| Formula | Space group | System | Functional | Remark | Result |
|---|---|---|---|---|---|
| LaIn2BiSe4 | P2/m | (010) in-plane biaxial strain of +1.2% | r2SCAN | - | theoretical smallest valence-to-conduction band gap at the same k-point 0.860 eV |
| TaCu5 | P-62m | - | PBEsol | - | enthalpy of formation 0.09 eV per atom |
| CH3F | P2_1/c | at 4 GPa | HSE06+D3(BJ) | doubtful: the cells may differ in a second way, such as a distortion that only some of them made, so their differences needn't come from the stated change | theoretical smallest valence-to-conduction band gap at the same k-point 8.999 eV; hole effective mass mh* harmonically averaged over directions 2.067 m_e |
| TaSe2 | R-3m | (0001) in-plane biaxial strain of +0.8% | rev-vdW-DF2 | - | density of states within about 0.2 eV of the Fermi energy 0.564 states/eV per atom; mean magnitude of the group velocity on the Fermi surface 4.788 10⁵ m/s; elastic strain energy 1.088 meV atom⁻¹; average in-plane stress (tensile positive) 1.080 GPa |
| AgIn3Sb2Te2 | P-4m2 | - | vdW-DF-C09 | - | B0 44 GPa |
| HfIrSb | P-42m | - | LDA | - | density of states within about 0.4 eV of the Fermi energy 0.334 states/eV per atom |
| MnPd2Co | I4/mmm | - | PBEsol | without LO-TO splitting | highest Γ-point phonon frequency 247 cm-1 |
| CuSnBi | I4mm | - | r2SCAN+rVV10 | - | enthalpy of formation 0.22 eV per atom |
| Pb2Sn6Se7S | Cm | - | r2SCAN+rVV10 | - | volume 27.0 Å³ per atom |
| Ga2Al4P3As3 | Cm | - | PBEsol | - | hole effective mass mh* harmonically averaged over directions 0.233 m_e |
| Pu3Cd | P4mm | - | rMS-RPBEl | doubtful: it includes the strain energy of another functional's geometry | enthalpy of formation -0.16 eV per atom |
| Pd2SSe | P-4m2 | - | PBEsol+SOC | - | density of states within about 0.2 eV of the Fermi energy 0.314 states/eV per atom |
| C8H8BrNSe2 | P21 | at 2 GPa | HSE06+D3(BJ) | - | theoretical bandgap 1.85 eV |
| Ga4AlAs2Sb3 | Imm2 | - | PET-OMAD-S (machine-learned potential) | - | minimum optical phonon frequency ω_min at the Γ point (imaginary modes negative) 49.25 cm-1 |
| LaAgSb | P63/mmc | - | PET-OMat-S (machine-learned potential) | - | Voigt–Reuss–Hill shear modulus 28.26 GPa; VRH Young's modulus 71.86 GPa; c11 101.6 GPa; c12 48.68 GPa; c13 36.93 GPa; c33 54.22 GPa |
| MnRu2Ga | R-3m | - | PBEsol | - | magnetization M 0.00 μB per atom |